First-principles data

HfO2(-111) (monoclinic, hydroxylated, 2.3 terminal OH nm⁻² + 2.3 bridging OH nm⁻²), C atom (in C4H13N2OZr; bonded to 3 H and N; one of 4 alike) of the adsorbed product of the step O-Zr(NMe2)3* + H2O → O-Zr(NMe2)2(OH)* + HNMe2 (earlier: Zr(NMe2)4 binds at O-H and loses NMe2 as HNMe2), coverage 0.76 per nm²
functional: r2SCAN on r2SCAN+rVV10 geometries
remark: the product may have lower forms
initial-state Bader charge of C (no core hole): 0.19 e
Bader charge on core-ionised C, counting the hole's positive charge: -0.84 e
ΔN_Bader of the adsorbate (core-hole state minus ground state, overestimates charge transfer): 0.20
full span of initial-state C 1s XPS shifts within the set of like atoms (highest − lowest): 0.19 eV

hydroxylated α-cristobalite SiO2(101) (single silanols, 4.9 OH/nm²), Ta atom (in Cl3H2NTa; bonded to N and 3 Cl, and to 2 O of the surface) of the adsorbed product of the step O-TaCl4* + NH3 → O-TaCl3(NH2)* + HCl (earlier: TaCl5 binds at O-H and loses Cl as HCl), coverage 0.61 per nm²
functional: HSE06 ΔSCF on r2SCAN+rVV10 geometries
remark: its lab check passed, but had no case like this; its calibration, in a metal, may not carry over; the product may have lower forms; less sure for a transition metal in a compound
E_B(Ta 4f7/2) (adsorbate-free surface E_vac = 0, calibrated to one experimental line): 32.74 eV